{"formula": "Ru3FeCa2Si2P2", "sg": "Ima2, no. 46", "xc": "DFT (PBEsol)", "density of states within about 0.4 eV of the Fermi energy [states/eV per atom]": 0.532, "total energy with respect to the C2-ordered phase [meV per atom]": -3.748}
{"formula": "CaCu2O3", "sg": "Pmmn", "xc": "DFT (PBEsol)", "density of states within about 0.4 eV of the Fermi energy [states/eV per atom]": 0.282}
{"formula": "Sn2Si6C7Ge", "sg": "R3m, no. 160", "xc": "DFT (PBEsol)", "density of states within about 0.4 eV of the Fermi energy [states/eV per atom]": 0.103}
{"formula": "Pb4Au4YLa3", "sg": "C2/m, no. 12", "xc": "hybrid DFT (HSE06)", "density of states within about 0.4 eV of the Fermi energy [states/eV per atom]": 0.282}